Simulation summary

Rb4TeHI [I4mm] by DFT (PBEsol) => harmonic mean of the directional hole effective masses 1.177 m_0, Voigt–Reuss–Hill shear modulus 6.58 GPa, VRH Young's modulus 16.77 GPa, c11 21.81 GPa, c12 4.84 GPa, c13 8.79 GPa
SrAlSiP₃ [P2₁] by DFT (PBEsol) => harmonic mean of the directional hole effective masses 0.566 m_0, Voigt–Reuss–Hill shear modulus 23.23 GPa, VRH Young's modulus 62.42 GPa, maximum zone-centre phonon frequency ω_max of the modelled cell 492.0 1/cm, Voigt-Reuss-Hill Poisson ratio ν_VRH 0.343, aggregate compressional wave velocity VP 5.868 km/s
B3N2Sb [R32] by rev-vdW-DF2 => harmonic mean of the directional hole effective masses 1.564 m_0, Voigt–Reuss–Hill shear modulus 29.07 GPa, VRH Young's modulus 73.70 GPa, c11 279.9 GPa, c12 58.51 GPa
Mg₄HgSTe₄ [R3m] by DFT-LDA => harmonic mean of the directional hole effective masses 0.213 m_0
CuGa₂AsS₂ [I4̄m2] by r2SCAN meta-GGA => harmonic mean of the directional hole effective masses 0.253 m_0
lutetium scandium copper oxide LuScCu₂O₄ [P3̄m1] by r2SCAN+D3(BJ) (remark: doubtful) => harmonic mean of the directional hole effective masses 4.926 m_0
magnesium zirconium oxide MgZr₂O₅ [Cmcm] by r2SCAN+rVV10 (remark: doubtful) => harmonic mean of the directional hole effective masses 1.191 m_0
MgCd₃Se₂S₂ [Cmm2] by DFT (PBEsol) => harmonic mean of the directional hole effective masses 0.331 m_0, maximum zone-centre phonon frequency ω_max of the modelled cell 326.8 1/cm, energy of mixing ΔE_mix (reference states: MgCd₃S₄ and MgCd₃Se₄, both in space group P4̄3m) 5.861 meV/atom, Voigt–Reuss–Hill shear modulus 16.22 GPa, VRH Young's modulus 44.32 GPa, Voigt-Reuss-Hill Poisson ratio ν_VRH 0.366
calcium yttrium silver sulfide CaYAgS₃ [C2/m] by SG4 (remark: doubtful) => harmonic mean of the directional hole effective masses 0.413 m_0
RbCdSb [P63/mmc] by MGGAC => harmonic mean of the directional hole effective masses 0.159 m_0
CsKScBiS₄ [P2/m] by DFT (PBEsol) => harmonic mean of the directional hole effective masses 0.768 m_0, Voigt–Reuss–Hill shear modulus 27.03 GPa, VRH Young's modulus 67.92 GPa, Voigt-Reuss-Hill Poisson ratio ν_VRH 0.257, aggregate compressional wave velocity VP 4.313 km/s
strontium aluminum bismuth oxide Sr₂AlBiO₆ [I4/m] by HSE06 hybrid DFT (remark: doubtful) => harmonic mean of the directional hole effective masses 1.217 m_0